DFT results

| crystal | space group | system | theory | remark | shortest interatomic distance d(Al–Al) at the highest stress for pairs that were neighbours before straining [Å] | maximum Al-Al distance at maximum stress among pairs that are neighbors at zero strain [Å] |
|---|---|---|---|---|---|---|
| Al | Fm-3m | under a constant hydrostatic pressure of 8 GPa, in tension along [100], other stresses relaxed, stress and strain counted from the hydrostatic state | DFT (r2SCAN) | past the first instability in r2SCAN | 2.61 | 3.21 |